First-principles data

With r2SCAN, we obtain for Y$_2$Cu$_3$Si (Fmmm) a nearest-neighbour Cu–Si distance of 2.35 Å and a nearest-neighbour Y–Cu distance of 3.00 Å.